Ra7BaPt in I4mm was studied in isotropic Eliashberg theory in r2SCAN, where its T<sub>c</sub> (iso. Eliashberg, r2SCAN) equals 0.0 K.

Within r²SCAN, NaCsO<sub>2</sub> in P6<sub>3</sub>/mmc is found to have a calculated density of 4.16 g/cc and a formation energy ΔE<sub>cp</sub> relative to the most competing phases of 43 meV per atom.

celsian (Al<sub>2</sub>BaSi<sub>2</sub>O<sub>8</sub>) was studied in r²SCAN, where its calculated min. direct gap equals 5.55 eV.

ReCsO<sub>4</sub> in Pnma was studied in r²SCAN, where its calculated density equals 5.16 g/cc, its formation energy ΔE<sub>cp</sub> relative to the most competing phases equals -202 meV per atom and its atomisation energy per atom equals 5.32 eV atom⁻¹. Measurements on ReCsO4 (Pnma) find a density of 4.99 g/cm³ (orthorhombic H0_4).